Task: estimate the r2SCAN+rVV10 result for SbI3 on hydroxylated α-Al2O3(0001) with 15.3 bridging OH per nm² (intact molecule, surface coverage 0.73 nm^-2).
Answer: shortest Sb-Al bond length between adsorbate and surface 3.18 angstrom, length of the shortest O-H···I H-bond, measured from the surface H atom to the acceptor 2.63 angstrom and largest change in I-Sb bond length on adsorption 0.148 angstrom

Task: estimate the rev-vdW-DF2 result for CH2OH* dissociation into CH2* and OH* on the Al/Sc-terminated Al3Sc(111) surface (remark: not checked against measurements).
Answer: reaction energy E_rxn, non-interacting separate adsorbates -1.96 eV

Q: What does r2SCAN+rVV10//rev-vdW-DF2 give for CCHCHCHC* dissociation to CCHCCHC* + H* at the (0001) surface of ruthenium (remark: not checked against measurements)?
A: The reaction energy E_rxn, non-interacting separate adsorbates is 0.56 eV.

Q: What does r²SCAN give for an O atom (neighbours Ga at 1.83 Å (which has 3 O), Zn at 1.93 Å (4 O), Ga at 1.95 Å (6 O); 2.91 Å from the defect) at an O vacancy holding one H (charge 0; as H on metal; the missing O was bonded to 3 Ga; nearest metals Ga at 1.9 Å, Ga at 1.9 Å, Ga at 2.0 Å, Ga at 3.6 Å and Zn at 3.7 Å) in amorphous Ga-Zn oxide (Ga:Zn = 5:1) (remark: a learned potential made the glass; this form is never the stable one in HSE06)?
A: The s contribution to the local spin moment in the PAW sphere is 0.012 electrons and the p component of the local spin magnetization in the PAW sphere is 0.126 electrons.

Task: estimate the binary-encounter-Bethe (BEB) theory on Hartree-Fock orbitals with an ωB97M-V threshold result for gaseous PhEt (name: ethylbenzene) (remark: not checked against measurements).
Answer: electron-impact total ionization cross section (TICS) at 70 eV 17.9 Å², electron-impact total ionization cross section (TICS) at 100 eV 17.4 Å², electron-impact total ionization cross section (TICS) at 200 eV 13.8 Å², electron-impact total ionization cross section (TICS) at 500 eV 8.07 Å² and electron-impact total ionization cross section (TICS) at 1000 eV 4.89 Å²

Q: What does LAK on r2SCAN geometries give for a Ga atom (bonded to 4 O; 3.15 Å from the defect) at an O vacancy holding two H (charge +2; as one H on metal and a hydroxyl; the missing O was bonded to 3 In; nearest metals In at 2.1 Å, In at 2.5 Å, Zn at 2.8 Å, In at 2.9 Å and Zn at 3.4 Å) in amorphous InGaZnO_x (In/Ga/Zn molar ratio 4/2/3) (remark: such values missed their lab check; a learned potential made the glass)?
A: The nuclear quadrupole coupling constant C_Q of ⁷¹Ga is -13.9 MHz.

Task: estimate the vdW-DF2 result for pyridine (C5H5N) on the clean (110) surface of tungsten (intact molecule, surface coverage 0.88 nm^-2).
Answer: shortest N-W bond length between adsorbate and surface 2.17 angstrom

Task: estimate the ωB97M-V without VV10//ωB97X-D3(BJ) result for gaseous SnH2(NCMe) (name: (acetonitrile)dihydridotin) (remark: not checked against measurements).
Answer: α_iso (static, electronic) 12.7 Å³

Q: What does RPBE give for cluster of 6 W atoms on Rh(111) (lowest-energy structure found, unreacted with the surface) (remark: the same calculation in r2SCAN+rVV10 missed its lab check; a larger cell may hold a lower, longer shape)?
A: The energy released per atom when isolated adatoms aggregate into the cluster (positive if exothermic) is 0.39 eV, the energy per metal atom referenced to the bulk phase of the metal is 1.36 eV, the average binding energy per atom of the supported cluster, free-atom reference (positive = bound) is 6.30 eV, the energy required to break up into separate 4- and 2-atom clusters on the surface is 1.49 eV and the energy required to break up into separate 3- and 3-atom clusters on the surface is 1.01 eV.

Task: estimate the LAK on r2SCAN geometries result for an O atom (bonded to 2 In and 2 Zn; 3.77 Å from the defect) at interstitial H (charge -1; as a hydroxyl; nearest metals Zn at 2.3 Å, Zn at 2.4 Å, In at 2.5 Å, Zn at 2.8 Å and Zn at 3.1 Å) in amorphous In-Ga-Zn oxide (In:Ga:Zn = 1:1:2) (remark: such values missed their lab check; a learned potential made the glass; metals trap two of the electrons, and in HSE06 such forms are almost never as stable as charge +1).
Answer: C_Q(¹⁷O) -1.72 MHz

Q: What does B3LYP-D4/C-PCM give for the second transition state in the aqueous cleavage of the Si-Si bond of Si(GeH3)(SiH3)(OH)-SiH3 (a cluster model of SiGe) by HF (3 further explicit waters, etchant at 1 mol/L, associative path; at this point: Si-Si breaks and 2 H transfers)?
A: The d(Si–Si) for the bond to the leaving group is 3.639 angstrom and the magnitude of the imaginary wavenumber is 52 cm-1.

Task: estimate the transition-state theory on rev-vdW-DF2//r2SCAN+rVV10 result for the reaction PH3(g) → PH2* + H* (dissociative adsorption) at the two atoms of one dimer (bare Si and bare Si) on clean Si(001)-(2×1) with a single subsurface P dopant atom just under the site (lateral cell area of 2.36 nm²) (remark: r2SCAN+rVV10 missed its lab check on barriers).
Answer: lg(r/s⁻¹) per free surface site, gas → TS, 1 Torr, 400 °C 4.7, lg(r/s⁻¹) per free surface site, gas → TS, 1 Torr, 600 °C 4.2, lg(r/s⁻¹) per free surface site, gas → TS, 1 Torr, 800 °C 3.8 and lg(r/s⁻¹) per free surface site, gas → TS, 1 Torr, 1000 °C 3.6

Q: What does HSE06 give for Ga-substituted wurtzite Al0.83Sc0.17N (16.7% cation-site substitution) (no applied stress, one SQS realization with cell contents Al32Sc8Ga8N48, uniformly poled (one domain)) (remark: the same calculation in r2SCAN+rVV10 missed its lab check)?
A: The d33 piezoelectric coefficient is 8.9 pm/V, the d31 piezoelectric coefficient is -3.5 pm/V, the d15 piezoelectric coefficient is -2.8 pm/V and the piezoelectric strain coefficient d33,f of a laterally clamped film, along c is 6.00 pm/V.

Task: estimate the r2SCAN with semicore states result for an O atom (bonded to 1 In, 1 Ga and 1 Zn at 1.88 to 2.11 Å) in amorphous InGaZnO4 cooled from the melt at 3 K/ps (undefected host, quenched structure no. 5) (remark: such values missed their lab check; a learned potential made the glass).
Answer: C_Q(¹⁷O) 3.47 MHz

Q: What does HSE06 give for a Ga vacancy with added 3 H near the interface of amorphous SiO2 on amorphous InGaZnO4 (model 2) (at a depth of 2.4 Å in amorphous InGaZnO4 from interface 1) (remark: one site in one model)?
A: The total spin magnetisation in charge state +1 is 1 Bohr magnetons and the Hirshfeld spin moment of the O atom carrying the most spin, charge state +1 is 0.65 Bohr magnetons.

Q: What does r2SCAN (VASP) give for Li_Al at the ISF on the (111) plane in Al (aluminum) in Fm-3m, No. 225 (remark: this method missed its lab check)?
A: The change in fault energy per 1% of sites, estimated for a dilute random solid solution is -1.0 mJ/m².

Q: What does PBEsol on HSE06 geometries give for a missing P atom (v(P)) in 3C-gallium(III) phosphide (charge -2, spin 1/2, about C2 symmetry, nucleus: P with 4 Ga at 2.34 to 2.41 Å, 2.41 Å from the atom with the most spin, mean of 2 alike) (remark: this charge is never the stable one)?
A: The spin-up minus spin-down electron count in the atom's Voronoi cell is 0.036 electrons.

Task: estimate the LDA result for polar o-Hf0.5Zr0.5O2 co-doped on the cation sublattice with Lu (6.25%) and Ta (6.25%) (0 GPa, Hf14Zr14Lu2Ta2O64 quasirandom supercell, single configuration) (remark: not checked against measurements).
Answer: mean optical dielectric constant 5.35

Task: estimate the r2SCAN+rVV10 result for an S atom (in CH3O2S; bonded to 2 O and C) of reacted MeSO3H (split into CH3O2S (on Ti) and OH (on Ti)) on clean TiN(100) (adsorbed at an areal density of 0.86/nm²) (remark: other products may be lower).
Answer: shortest S–O bond 1.53 angstrom, S-O bond length (max) 1.54 angstrom, S-C bond distance 1.81 angstrom and vertical position with respect to the top non-H surface atom prior to adsorption 2.9 angstrom

Q: What does r2SCAN on r2SCAN+rVV10 geometries give for the adsorbed product of the step Si-H* + SiMe3(NMe2) → Si-SiMe3* + HNMe2 on (2×1)-reconstructed Si0.5Ge0.5(100) with each dimer atom capped by a single H (adsorbed at an areal density of 0.82/nm²) (remark: one random arrangement of the alloy; the product may have lower forms)?
A: The E_vac(with adsorbate) − E_vac(without adsorbate) is -0.29 eV.

Q: What does r²SCAN give for interstitially incorporated Ca in amorphous Si3N4 (charge state 0, averaged over cells) (remark: a learned potential made the glass; an electronic state is unsure)?
A: The Bader atomic charge of Ca at the TS of the hop is 1.46 e, the total magnetisation at the diffusion saddle point is 0 Bohr magnetons, the closest-atom distance from Ca in the transition-state configuration for migration is 2.15 angstrom and the E_strain of the glass (transition state of migration) is 7.33 eV.

Q: What does PBEsol ΔSCF on r2SCAN+rVV10 geometries give for a C atom (in C10H24MoN3; bonded to N and 3 C; one of 2 alike) of reacted Mo(NtBu)2(NMe2)2 (split into C10H24MoN3 (on Mo) and C2H6N (on Mo)) on pristine Mo(110) (adsorbed at an areal density of 0.65/nm²) (remark: not checked against measurements; other products may be lower)?
A: The core-level C 1s binding-energy shift (relative to C bonded to N and 3 C in gaseous Mo(NtBu)2(NMe2)2, after adding the adsorbate-free surface's work function) is -0.15 eV.

Task: estimate the r2SCAN-D4/SMD//B3LYP-D4 result for Si-N bond breaking in silicon nitride (modeled by the cluster Si(NH2)3-NHSiH3) by H2O with assistance from F⁻ in aqueous solution (with 3 extra explicit water molecules and 1 M etchant, via an associative route) (remark: this method missed its lab check; in ωB97M-V/SMD it lies below a neighboring minimum, so is no barrier from that side).
Answer: TS3 free energy referenced to the free reactants (H transfer, 25 °C) 31.9 kJ mol⁻¹ and ΔG‡ of TS4 (Si–N bond scission) measured from the separated reactants at 25 °C 35.6 kJ mol⁻¹

Task: estimate the CCSD(T)//ωB97X-D3(BJ) result for the gas-phase ion-pair formation e⁻ + AlHCl → AlCl⁺ + H⁻ + e⁻ (remark: not checked against measurements).
Answer: thermodynamic threshold energy at 0 K 10.01 eV